{"compound": "FeCo4Ni8", "space_group": "C2/m, #12", "method": "HSE06", "near-Fermi-level density of states (DOS, window half-width ≈ 0.4 eV) [states/eV per atom]": 0.367, "DOS spin polarization near E_F [%]": -42.99, "largest on-site spin moment [μB]": 3.332}
{"compound": "Pt3NiCuAl7", "space_group": "Amm2, #38", "method": "WC", "near-Fermi-level density of states (DOS, window half-width ≈ 0.4 eV) [states/eV per atom]": 0.375}
{"compound": "Ge4Si5C3", "space_group": "P3m1, #156", "method": "GFN1-xTB (tight binding)", "near-Fermi-level density of states (DOS, window half-width ≈ 0.4 eV) [states/eV per atom]": 0.139}
{"compound": "TaMnIr2", "space_group": "P4/mmm, #123", "method": "r2SCAN", "near-Fermi-level density of states (DOS, window half-width ≈ 0.4 eV) [states/eV per atom]": 0.574, "DOS spin polarization near E_F [%]": -20.06, "largest on-site spin moment [μB]": 3.693}
{"compound": "Au2InAl3", "space_group": "P-4m2", "system": "Ge substituting for In, 1 in 4", "method": "vdW-DF3-opt2", "near-Fermi-level density of states (DOS, window half-width ≈ 0.4 eV) [states/eV per atom]": 0.295}
{"compound": "TaNbNi", "space_group": "Fmmm, #69", "system": "Pt on the Ni site (Pt(Ni)), 1/12 substitution", "method": "rev-vdW-DF2", "near-Fermi-level density of states (DOS, window half-width ≈ 0.4 eV) [states/eV per atom]": 0.989}
{"compound": "Ti2AlC MAX phase", "space_group": "P63/mmc", "system": "Ir substituting for Al, 1 in 8", "method": "optB86b-vdW", "near-Fermi-level density of states (DOS, window half-width ≈ 0.4 eV) [states/eV per atom]": 0.546}
{"compound": "La2Ni3PtSi2Ge2", "space_group": "I212121", "method": "r2SCAN+rVV10", "near-Fermi-level density of states (DOS, window half-width ≈ 0.4 eV) [states/eV per atom]": 0.551, "enthalpy of mixing ΔH_mix from the P-4m2 end members La2Ni3PtGe4 and La2Ni3PtSi4 [meV atom⁻¹]": 2.888}
{"compound": "ZrPd6Ga", "space_group": "P4/mmm, #123", "system": "In on the Pd site (In(Pd)) (next to 2 Ga, 8 Pd and 2 Zr), 1/24 substitution", "method": "r2SCAN", "near-Fermi-level density of states (DOS, window half-width ≈ 0.4 eV) [states/eV per atom]": 0.189}
{"compound": "Zr4SnSe5Te5", "space_group": "P3m1, #156", "system": "neutral Se-site vacancy (V(Se)) (site 2 of 5), 45-atom host supercell", "method": "HSE06+D3(BJ)", "near-Fermi-level density of states (DOS, window half-width ≈ 0.4 eV) [states/eV per atom]": 0.244}
{"compound": "Fe2CoPtNi8", "space_group": "P2/m", "method": "HSE06", "near-Fermi-level density of states (DOS, window half-width ≈ 0.4 eV) [states/eV per atom]": 0.328, "DOS spin polarization near E_F [%]": -40.96, "largest on-site spin moment [μB]": 3.394}
{"compound": "Pd13Tl9", "space_group": "P-3m1", "system": "neutral Pd vacancy (site 2 of 4), 44-atom cell", "method": "HSE06", "near-Fermi-level density of states (DOS, window half-width ≈ 0.4 eV) [states/eV per atom]": 0.298}